Calculated properties

We ran DFT-r2SCAN on MgCu4 [I4/m] and found that its λ_dip (reflectance) is 420 nm and its reflectivity at the dip is 40 %.